| crystal | space group | case | functional | remark | result |
|---|---|---|---|---|---|
| the aqueous conversion of [Cu(C2H5O7P2)(H2O)4]⁻ (distorted square pyramidal, doublet, ligand bound by 1 phosphoryl O, protonated at alcohol O and phosphoryl O) to [Cu(C2H5O7P2)(H2O)3]⁻ (trigonal bipyramidal, doublet, ligand bound by 2 phosphoryl O, protonated at alcohol O and phosphoryl O) | - | balanced by liquid water; ligand, in any protonation state: 1-hydroxyethane-1,1-diphosphonate | r2SCAN-D4/SMD//B3LYP-D4 with no outer waters | not checked against measurements | standard Gibbs energy change at 25 °C -9.1 kJ/mol |
| wurtzite ZnO with Li on 16.7% of the cation sites and Sc on 16.7% of the cation sites | - | stress-free, one quasi-random Zn32Li8Sc8O48 cell | HSE06 hybrid DFT | the same calculation in r2SCAN+rVV10 missed its lab check | optical permittivity perpendicular to c 3.54; optical permittivity along c 3.59 |
| (2×2) phase of fcc-site O on Ir(111) at 1/4 ML coverage | - | surface O atom (bonded to 3 Ir, and to Al of the adsorbate; 0.1 Å above the adsorbate-free surface's top heavy atom) beside intact adsorbed AlEt3, adsorbed at a surface density of 0.98 × 10¹⁴ per cm² | RPBE ΔSCF on r2SCAN+rVV10 geometries | its lab check passed, but had no case like this; at best metastable, as a reacted form is lower | core-level O 1s binding energy (from the Fermi level, calibrated to one measured line) 530.66 eV |
| LiIrAl$_2$ | Fm-3m | - | TASK | not checked against measurements | ballistic conductance per area (across the (001) plane) 0.885 ×10¹⁵ S/m²; ballistic conductance per area (across the (110) plane) 0.882 ×10¹⁵ S/m²; ballistic conductance per area (across the (111) plane) 0.874 ×10¹⁵ S/m²; ballistic conductance per area (mean over all planes) 0.885 ×10¹⁵ S/m² |